First-principles data

According to detailed balance with unit sticking on optB88-vdW//rev-vdW-DF2, Hacac adsorbed on Rh(111) (Hacac: acetylacetone (enol)) (remark: the same calculation in rev-vdW-DF2 missed its lab check on binding energies) has a desorption rate constant at 200 °C, log10(k/s⁻¹) of 3.2, a desorption rate constant at 300 °C, log10(k/s⁻¹) of 6.0 and a desorption rate constant at 400 °C, log10(k/s⁻¹) of 8.0.
At the HSE06 + one-dimensional multiphonon theory level, Re on Zr's site in monoclinic ZrO2 (space group P21/c) (net spin 2 μB at charge -1 and 1 μB at charge -2, in a metastable form at charge -1) (remark: one charge is never the lowest (negative U); the spin is unsure; such values missed their lab check badly, and real capture can be far faster) shows an electron capture cross-section σn at 300 K via direct multiphonon emission, defect charge q = -1 before capture of 1.3e-16 cm², an electron capture cross-section σn at 150 K via direct multiphonon emission, defect charge q = -1 before capture of 2.6e-17 cm², an electron capture cross-section σn at 450 K via direct multiphonon emission, defect charge q = -1 before capture of 2.8e-16 cm², a Cn (300 K, direct multiphonon capture, defect charge q = -1 before capture) of 8.9e-10 cm³/s and an activation energy of the electron capture cross-section near 300 K, charge state -1 of 0.05 eV.
According to scalar-relativistic MP2, the argon–iodine neutral-atom pair in isolation (lowest electronic state found, relative to the separated-atom limit) (remark: not checked against measurements) has a potential energy of interaction with the atoms 0.9 Å apart of 260.4 eV, a potential energy of interaction with the atoms 1 Å apart of 179.6 eV, a potential energy of interaction with the atoms 1.1 Å apart of 125.3 eV, a potential energy of interaction with the atoms 1.2 Å apart of 86.89 eV, a potential energy of interaction with the atoms 1.3 Å apart of 59.79 eV and a potential energy of interaction with the atoms 1.4 Å apart of 41.35 eV.
According to PBEsol on HSE06 geometries, the (N(O) + Zn(Ga)) complex in monoclinic indium gallium zinc oxide (space group P2/m, No. 10) (Ga and Zn ordered in rows, charge +1, spin 1/2, on the O site with 2 Ga and 2 Zn at a mean 1.99 Å, about Cs symmetry, nucleus: N with 1 O at 1.35 Å, 1 Ga at 1.88 Å and 2 Zn at 2.18 to 2.20 Å, part of the defect and with the most spin) (remark: this charge is never the stable one) has a ¹⁴N Fermi contact hyperfine constant of 14.3 MHz, a nitrogen-14 anisotropic hyperfine parameter (A∥ − a)/2 of 24.8 MHz, a ¹⁴N quadrupole coupling constant e²qQ/h of -4.44 MHz and a site spin magnetisation (Voronoi-cell integration) of 0.475 electrons.
At the PBE0-D3(BJ) level, gaseous AlH2(OiPr) shows a R(Al-H), central atom-ligand of 1.584 Å, a R(Al-O), central atom-ligand of 1.687 Å, an intrinsic atomic orbital (IAO) charge of the central Al atom of 0.96 e and a central-atom Al charge from Bader charge analysis of 2.31 e.
At the ωB97X-D3(BJ) level, gaseous HfHCl⁻ (doublet, anion of: chlorohydridohafnium) shows a ZPE correction of 0.108 eV.
At the r²SCAN+rVV10 level, the etch step *Ti + *OH + HF(g) → *Ti-F + H2O(g) (HF turning OH into H2O) on TiN(111), with a full layer of O in the places of the next N, and H on one O in three (0.93 nm^2 surface supercell) (remark: not checked against measurements) shows a reaction barrier with respect to the adsorbed reactant of 1.87 eV, an ETS − E_separated reactants of 1.19 eV and an energy barrier of the back reaction from an intermediate of 1.95 eV.
According to r²SCAN+rVV10, ZrCl4 adsorbed on Si(100)-(2×1), with one F on each dimer atom (coverage 0.85 per nm², intact) (remark: at best metastable, as a reacted form is lower in r2SCAN+rVV10) has a shortest adsorbate–surface Zr–F distance of 2.65 Å and a largest adsorption-induced change in Zr-Cl bond length of 0.042 Å.